Calculated properties

[HSE] BaAuSi (space group Pmma), on the lattice of SrAuSi (remark: doubtful): density of states within about 0.2 eV of the Fermi level = 0.266 states/eV per atom
[GGA-PBEsol] cubic Laves phase YbCo₂ (remark: doubtful): density of states within about 0.2 eV of the Fermi level = 1.844 states/eV per atom, spin polarisation near the Fermi level = -77.54 %